Formula  Case  Method  Remark  Result
amorphous oxide of In and Ga in the atomic ratio 2:1  In atom (bonded to 7 O; 3.20 Å from the defect) at interstitial H (charge +1; as a hydroxyl; nearest metals In at 2.3 Å, In at 2.6 Å, In at 2.7 Å, In at 2.7 Å and Ga at 3.0 Å)  LAK on r2SCAN geometries  such values missed their lab check, which had only other elements; a learned potential made the glass  nuclear quadrupole interaction constant C_Q(¹¹⁵In) -167 MHz
amorphous InGaZnO4 (cooled at 3 K/ps)  In atom (bonded to 6 O; 2.61 Å from the defect) at interstitial H (charge -1; as a hydroxyl; nearest metals Zn at 2.5 Å, In at 2.6 Å, In at 2.7 Å, In at 2.7 Å and In at 2.7 Å)  LAK on r2SCAN geometries  such values missed their lab check, which had only other elements; a learned potential made the glass; metals trap two of the electrons, and in HSE06 such forms are almost never as stable as charge +1; includes a lasting rearrangement of the glass; the sign means little, as η is near 1  nuclear quadrupole interaction constant C_Q(¹¹⁵In) -158 MHz
amorphous In-Zn oxide (In:Zn = 5:1)  In atom (bonded to 5 O at 2.09 to 2.28 Å), defect-free, quenched sample 3  r2SCAN  such values missed their lab check, which had only other elements; a learned potential made the glass  nuclear quadrupole interaction constant C_Q(¹¹⁵In) 327 MHz; asymmetry ηQ of the quadrupole coupling tensor 0.49
amorphous oxide of In and Zn in the atomic ratio 1:1  In atom (bonded to 5 O and 1 H; to 5 O without the defect; 1.85 Å from the defect) at interstitial H (charge -1; as H on metal; nearest metals In at 1.8 Å, In at 1.9 Å, Zn at 2.9 Å, Zn at 3.0 Å and Zn at 3.2 Å)  r2SCAN  such values missed their lab check, which had only other elements; a learned potential made the glass; usually not the lowest form at this charge  nuclear quadrupole interaction constant C_Q(¹¹⁵In) 202 MHz; asymmetry ηQ of the quadrupole coupling tensor 0.59
amorphous oxide of In and Zn in the atomic ratio 2:1  In atom (bonded to 6 O; 2.95 Å from the defect) at interstitial H (charge -1; as a hydroxyl; nearest metals In at 2.4 Å, In at 2.5 Å, In at 2.6 Å, Zn at 2.6 Å and In at 2.9 Å)  r2SCAN  such values missed their lab check, which had only other elements; a learned potential made the glass; the structure isn't a minimum in HSE06; it may ionize in a larger cell; metals trap two of the electrons, and in HSE06 such forms are almost never as stable as charge +1; includes a lasting rearrangement of the glass  nuclear quadrupole interaction constant C_Q(¹¹⁵In) 160 MHz; asymmetry ηQ of the quadrupole coupling tensor 0.71
amorphous In-Ga-Zn-O (In:Ga:Zn = 2:3:1)  In atom (bonded to 5 O at 2.10 to 2.22 Å), defect-free, melt-quenched sample 7  HSE06 on r2SCAN geometries  such values missed their lab check, which had only other elements; a learned potential made the glass  nuclear quadrupole interaction constant C_Q(¹¹⁵In) 197 MHz
amorphous oxide of In and Ga in the atomic ratio 1:2  In atom (with a share of the trapped electrons; neighbours O at 2.08, 2.23, 2.41 and 2.51 Å; nearest metal Ga at 2.69 Å; 1.58 Å from the defect) at an O vacancy holding one H (charge -1; as H on metal; the missing O was bonded to 1 In and 2 Ga; nearest metals Ga at 1.5 Å, In at 1.6 Å, Ga at 2.3 Å, Ga at 3.3 Å and In at 3.4 Å)  r2SCAN  such values missed their lab check, which had only other elements; a learned potential made the glass; metals trap two of the electrons, and in HSE06 such forms are almost never as stable as charge +1; the sign means little, as η is near 1  nuclear quadrupole interaction constant C_Q(¹¹⁵In) 320 MHz; asymmetry ηQ of the quadrupole coupling tensor 0.95
amorphous oxide of In and Ga in the atomic ratio 3:1  In atom (bonded to 6 O; 3.18 Å from the defect) at an O vacancy holding two H (charge +2; as one H on metal and a hydroxyl; the missing O was bonded to 3 In and 1 Ga; nearest metals Ga at 2.0 Å, In at 2.1 Å, In at 2.2 Å, In at 2.4 Å and In at 3.6 Å)  r2SCAN  such values missed their lab check, which had only other elements; a learned potential made the glass  nuclear quadrupole interaction constant C_Q(¹¹⁵In) 153 MHz; asymmetry ηQ of the quadrupole coupling tensor 0.31
amorphous In-Ga-Zn oxide (In:Ga:Zn = 2:1:3)  In atom (with a share of the trapped electrons; neighbours O at 2.09, 2.22, 2.26, 2.45 and 2.47 Å; nearest metal Zn at 2.65 Å; 5.4 Å from the defect) at an O vacancy holding one H (charge -1; as H on metal; the missing O was bonded to 1 Ga and 3 Zn; nearest metals Ga at 1.8 Å, Zn at 1.9 Å, Zn at 2.5 Å, Zn at 2.9 Å and Zn at 3.3 Å)  r2SCAN  such values missed their lab check, which had only other elements; a learned potential made the glass; it may ionize in a larger cell; metals trap two of the electrons, and in HSE06 such forms are almost never as stable as charge +1  nuclear quadrupole interaction constant C_Q(¹¹⁵In) -377 MHz; asymmetry ηQ of the quadrupole coupling tensor 0.89
amorphous In-Ga-Zn-O (In:Ga:Zn = 3:2:1)  In atom (bonded to 5 O; to 6 O without the defect; 2.17 Å from the defect) at an O vacancy (charge 0; the missing O was bonded to 2 In, 1 Ga and 1 Zn; nearest metals Zn at 1.5 Å, Ga at 1.7 Å, In at 2.2 Å, In at 2.7 Å and In at 3.2 Å)  LAK on r2SCAN geometries  such values missed their lab check, which had only other elements; a learned potential made the glass  nuclear quadrupole interaction constant C_Q(¹¹⁵In) 212 MHz